hydroxylated m-HfO2(-111) with terminal and bridging OH coverages of 2.3 and 2.3 nm⁻², surface Hf atom (bonded to 6 O, and to O of the adsorbate; 1.8 Å below the adsorbate-free surface's top heavy atom; one of 2 alike) beside reacted acetic acid (split into C2H3O2 (on Hf) and H (on O)), surface coverage 0.76 nm⁻² by r²SCAN+rVV10 (remark: other products may be lower) => shortest bond length Hf-O 2.07 Å, longest bond length Hf-O 2.26 Å, bond length Hf-O (to the adsorbate) 2.20 Å